optB88-vdW//rev-vdW-DF2 gives splitting of chemisorbed NbI4 into adsorbed NbI3 and an iodine adatom on Si-terminated NbSi2(10-12) (remark: this method puts whole depositions too far uphill; the surface itself rearranges) an energy change of the surface reaction, each species adsorbed on its own of -0.45 eV.
harmonic transition-state theory on RPBE//rev-vdW-DF2 predicts that loss of one H from AlH3(N(CH3)3)* to form AlH2(N(CH3)3)* and H* on Al-terminated Al3Ta(110) (remark: the saddle is mainly another motion than the bond's breaking) has a base-10 logarithm of the forward reaction rate constant in s⁻¹ at 200 °C of 10.2, a base-10 logarithm of the forward reaction rate constant in s⁻¹ at 300 °C of 10.8, a base-10 logarithm of the forward reaction rate constant in s⁻¹ at 400 °C of 11.3 and a log10 of the reaction probability per incident gas molecule at 300 °C of -0.8.
ωB97M-V//ωB97X-D3(BJ) predicts that the gas-phase dissociative electron attachment e⁻ + HfCpMe2 → HfMe2⁻ + Cp (remark: not checked against measurements) has a 0 K thermochemical limit for the reaction of 4.11 eV.
DFT (r2SCAN) predicts that SiO2 [P3121] (α-quartz structure, in uniaxial strain normal to (10-10), lateral lattice held) has a bond distance r_Si–O (bond with the largest elongation, ε_tensile = 12%) of 1.641 Å, a bond distance r_Si–O (bond with the largest elongation, ε_tensile = 15%) of 1.656 Å, a bond distance r_Si–O (bond with the largest elongation, ε_tensile = 18%) of 1.674 Å, a bond distance r_Si–O (bond with the largest elongation, ε_tensile = 21%) of 1.693 Å, a bond distance r_Si–O (bond with the largest elongation, ε_tensile = 21.8%) of 1.698 Å and a bond distance r_Si–O (bond with the largest elongation, ε_tensile = 22.5%) of 1.703 Å.
ωB97X-D3(BJ) gives gaseous Sn(NH2)2⁺ (doublet, cation of: diamidotin) a shortest central atom–ligand distance d(Sn–N) of 1.968 Å, a largest Sn–N separation between centre and ligand of 2.304 Å and an angle between two Sn–N bonds of 89 °.
transition-state theory on rev-vdW-DF2//r2SCAN+rVV10 (no better than guessing on published processes) gives the initial uptake of tricarbonyl(trimethylenemethane)ruthenium after the inhibitor 3-hexyne (100 Pa; a full layer wherever it stays) on bare W(110) surface relative to amorphous SiO2 with 4.1 OH nm⁻² (under 10 Pa of precursor) (remark: this method missed its lab check on sticking probabilities; first steps on ideal surfaces, not a film's selectivity; one patch of a glass that a learned potential made; the limits are for a further step that takes 1 s or no time; the reference surface relaxed to a lower form; the slab has a lower form; this approach missed its lab check on selectivity; uptake on W(110) is rough) a lower bound on log10 of the ratio of uptake rates, W(110) to SiO2, at 250 °C of -21.8, a lower bound on log10 of the ratio of uptake rates, W(110) to SiO2, at 350 °C of -18.6, an upper limit of log10 of the uptake rate on W(110) over that on SiO2 at 250 °C of -19.5 and an upper limit of log10 of the uptake rate on W(110) over that on SiO2 at 350 °C of -14.5.
transition-state theory on HSE06-D3(BJ)//r2SCAN+rVV10 gives the reaction HfCl4 → HfCl4* (between the inhibitors) at a full inhibitor layer of 3-hexyne (bound by hexyne + H* → C6H11*; 2.7 per nm²) on amorphous TiO2 surface with an OH density of 4.1 nm⁻² (1.46 nm² periodic slab, gas held at 10 Pa) (remark: not checked against measurements; a lower path may exist; from a constrained structure, not a true saddle; one patch of a glass that a learned potential made; the top may be a constrained point on the way into the layer; with estimated vibrations) a base-10 logarithm of the per-site net rate in s⁻¹ at 150 °C, assuming no competing reactions of -9.0, a base-10 logarithm of the per-site net rate in s⁻¹ at 250 °C, assuming no competing reactions of -4.7 and a base-10 logarithm of the per-site net rate in s⁻¹ at 350 °C, assuming no competing reactions of -1.8.
r2SCAN+rVV10 gives a free-standing (112) film of 8 cation layers cut from tetragonal (P42/nmc) ZrO2 (indexed on a 3.6 × 3.6 × 5.2 Å cell, bare) (remark: not checked against measurements; it may have no barrier to the lower form; only metastable) a specific surface energy (mean of both faces) of 1.94 J/m², a relative energy ΔE referenced to monoclinic P21/c bulk of 621.1 meV per cation, a ΔE above the lowest-energy configuration found for the same film of 40 meV per cation and an absolute vacuum-level difference between the two surfaces of 0.02 eV.
DFT (r2SCAN) gives interstitial C near the interface of SiO2 on the polar faces of 4H-SiC (1.0 Å into the amorphous SiO2 from interface 1, the Si face, (0001), of 4H-SiC against SiO2, bonded to 1 H + 1 O + 1 Si at charge +2, bonded to 1 O + 3 Si at charge -2, Fermi level at the VBM of 4H-SiC, against graphite) (remark: one site in one model; the defect moves or rebonds away from this site; not checked against measurements) an E^f (q = +2) of 3.39 eV, an E^f (q = +1) of 3.51 eV and an E^f (q = 0) of 3.04 eV.
HSE06 on r2SCAN geometries predicts that an O atom (bonded to 2 In and 1 Ga; to 3 In and 1 Ga without the defect; 2.19 Å from the defect) at an O vacancy (charge 0; the missing O was bonded to 2 In and 1 Ga; nearest metals Ga at 1.1 Å, In at 2.0 Å, In at 3.0 Å, Zn at 3.2 Å and In at 3.6 Å) in non-crystalline InGaZnO4 formed by cooling at 270 kelvin per picosecond (remark: such values missed their lab check; a learned potential made the glass; includes a lasting rearrangement of the glass) has a C_Q(¹⁷O) of 4.96 MHz.
r2SCAN+rVV10//rev-vdW-DF2 gives SiH2OC(CH3)(CHC(CH3)(O)) adsorbed on Rh(211) (remark: the same calculation in rev-vdW-DF2 missed its lab check; some starts fell apart, so it may be short-lived; the slab's lower magnetic state isn't used) a ΔE_form (ref. CH4(g), H2O(g), SiH4(g), H2(g)) of 1.45 eV.
DFT (r2SCAN) predicts that HfO2 in the tetragonal P42/nmc structure with Gd replacing 6.25% of the cations, charge-balanced by vacancies on 1.56% of the O sites (in-plane lattice fixed to the polar phase's (001) plane at +2% biaxial strain, most stable orientation of this phase, one Hf30Gd2O63 special quasirandom structure) (remark: not checked against measurements; the tetragonal cell is distorted, and is tetragonal only on average) has a mean electronic dielectric constant of 4.52.
DFT (PBEsol) gives Co substituting for Si at the Σ9 (221)[1-10] symmetric tilt grain boundary in fluorite CoSi2 (one antisite atom per 1.27 nm²) (remark: not checked against measurements; a lower, rearranged form isn't counted; the antisite atom relaxes over 1 Å off that site) an E_seg at the most stable segregation site, relative to a substitutional site in bulk CoSi2 (negative if bound) of -1.15 eV.
r2SCAN with HSE06 band edges predicts that bismuth replacing aluminum in aluminum arsenide (Δμ_i = 0 for all elements, relative to the elemental phases) (remark: not checked against measurements) has a formation energy ΔE_f with the Fermi level at the center of the bandgap of 2.73 eV and a stable charge state q at midgap E_F of 1 e.
transition-state theory on rev-vdW-DF2//r2SCAN+rVV10 (no better than guessing on published processes) gives the initial uptake of tetrakis(dimethylamido)hafnium after the inhibitor bis(dimethylamino)dimethylsilane (100 Pa; a full layer wherever it stays) on bare W(110) versus amorphous Si3N4 with 4.3 NH2 and 4.3 NH per nm² (precursor at 10 Pa) (remark: this method missed its lab check on sticking probabilities; first steps on ideal surfaces, not a film's selectivity; one patch of a glass that a learned potential made; the slab has a lower form; this approach missed its lab check on selectivity; uptake on W(110) may be too high) a log10 uptake rate on W(110) minus log10 uptake rate on Si3N4 at 150 °C of -18.3, a log10 uptake rate on W(110) minus log10 uptake rate on Si3N4 at 250 °C of -14.8 and a log10 uptake rate on W(110) minus log10 uptake rate on Si3N4 at 350 °C of -12.5.
PBEsol on HSE06 geometries gives Ta in an interstitial position (Ta_i) in β-silicon nitride (charge +1, spin 1, about S6 symmetry, nucleus: Ta with 6 N at 2.40 to 2.41 Å, part of the defect and with the most spin) a spin density integrated over the atom's Voronoi cell of 1.406 electrons.